First-principles data

Compound & Space group & Theory & Remark & Formation energy per atom [eV per atom] \\
\hline
AgHfZr & I4mm & DFT-LDA & - & -0.14 \\
CdPb₃STe₃ & R3m & MS2 & doubtful: it includes the strain energy of another functional's geometry & -0.37 \\
Al₅V & P6₃22 & HSE & doubtful: it includes the strain energy of another functional's geometry & -0.18 \\
Ba₂I₆NaTl & R3 & DFT-LDA & doubtful: it includes the strain energy of another functional's geometry & -1.67 \\
Ir5In & P-62m & HSE & doubtful: it includes the strain energy of another functional's geometry & 0.07 \\
In4GaAs5 & I-4 & mBEEF & - & -0.35 \\
C₂HfNbW & R3m & SevenNet-0 (machine-learned potential) & - & -0.49 \\
FeO₆PbSrTa & F4̄3m & HSE & not the ground state & -2.35 \\
AsKZn & P6̄m2 & DFT-LDA & - & -0.43 \\
AlGa₂In₂N₅ & R3m & HSE & - & -0.39 \\
AsGa₄PSb₂ & R3m & r²SCAN+rVV10 & - & -0.27 \\
Rh4As4SeS3 & Cm & MACE-MPA-0+D3(BJ) (machine-learned potential) & - & -0.66 \\
In2S2BrI & Pmm2 & HSE06+D3(BJ) & - & -0.91 \\
Sr2OsGa & R3m & r²SCAN+SOC & - & -0.08 \\
TiCoAl5 & P4/mmm & r²SCAN & - & -0.44 \\
Na2Fe2OS2 & I4/mmm & DFT-LDA & doubtful: it includes the strain energy of another functional's geometry & -0.86 \\
Ca₃Sn & Pm3̄m & PET-OMat-S (machine-learned potential) & - & -0.43 \\
Ag₂AsLiSe₂Te₂ & C2 & optB88-vdW & doubtful: it includes the strain energy of another functional's geometry & -0.18 \\
ordered In₀.₇₅Al₀.₂₅N & R3m & PET-MAD-S 1.6 (machine-learned potential) & - & -0.40 \\
Mg2Cd2Se3S & P1 & rev-vdW-DF2 & doubtful: it includes the strain energy of another functional's geometry & -0.92 \\
Ga4PAs2Sb & Pmm2 & MS1 & - & -0.30 \\
AuC₂SnV₄ & P6̄m2 & rVV10 & - & -0.31 \\
AgAl₃Zr₄ & Pmmm & GGA-PBEsol & - & -0.36 \\
CN₂Ti₃ & Immm & GGA-PBEsol & - & -1.63 \\